First-principles data

| compound | symmetry | case | theory | remark | result |
|---|---|---|---|---|---|
| Pt2NiCu3 | I41/amd | - | MACE-MPA-0 (machine-learned potential) | without LO-TO splitting | ω_max(Γ) 214 cm-1 |
| YFe₂O₄ | P2/m, No. 10 | Ga replacing Fe, sublattice concentration 1/8 | DFT (r2SCAN) | doubtful: the moment doesn't fit the electron count, so bands are partly filled on this k-mesh | cell spin magnetic moment 4.739 μB; maximum spin magnetic moment on a single atom 3.693 μB |
| TaSn₃Se₈ | P3̄m1, No. 164 | - | HSE06+D3(BJ) | - | near-Fermi-level density of states (DOS, window half-width ≈ 0.4 eV) 0.164 states/eV per atom |
| Bi₃InSe₆ | Cm, No. 8 | Si replacing Bi (site 2 of 3), sublattice concentration 1/9 | DFT (LDA) | doubtful: it includes the strain energy of another functional's geometry | ΔE_sub 0.93 eV |
| 2H-tungsten(IV) selenide | - | Fe replacing W, sublattice concentration 1/8 | DFT (r2SCAN) | doubtful: it includes the strain energy of another functional's geometry | ΔE_sub 2.27 eV |
| ilmenite nickel titanium trioxide | - | Mo replacing Ti, Mo doping level: 7.14% | DFT (r2SCAN) | not the ground state; doubtful | lattice parameter a 5.028 Å; lattice parameter c 13.76 Å; average bond length at the dopant site (6 nearest neighbors) 2.014 Å; ΔV_atom/V_atom 0.347 % |
| Ca₂Pd₃AuSi₄ | P4̄m2, No. 115 | Cd replacing Au, sublattice concentration 1/4 | r2SCAN+SOC | - | near-Fermi-level density of states (DOS, window half-width ≈ 0.4 eV) 0.429 states/eV per atom |
| Zr₃Pt₂AuAl₃ | P6̄2m, No. 189 | - | DFT (LDA) | - | near-Fermi-level density of states (DOS, window half-width ≈ 0.2 eV) 0.528 states/eV per atom |